DFT results

Calculations on HfZrO4 (P4/nmm, No. 129) with HSE yield a calculated smallest direct gap of 5.130 eV.
With HSE, we obtain for SrCaNI (P-3m1, No. 164) (P3m1 order with 50% unlike pairs) a mass density of 4.488 g/cc, a ⟨dNN⟩ of 2.757 Å, a unit-cell edge length a of 3.900 Å and a c-axis lattice parameter of 30.18 Å.